Simulation summary

Task: estimate the PBEsol ΔSCF on r2SCAN+rVV10 geometries result for a surface Co atom (bonded to 9 Co, and to B of the adsorbate; level with the adsorbate-free surface's top heavy atom) beside the adsorbed product of the step BH3 → BH2* + H* on adsorbate-free Co(0001) (coverage 1.19 per nm²) (remark: its lab check passed, but had no case like this; its calibration, in a metal, may not carry over; the product may have lower forms; about the mean of a spin-split line).
Answer: Co 2p3/2 core-level binding energy (CLBE, Fermi-level reference, aligned to one measured peak) 778.24 eV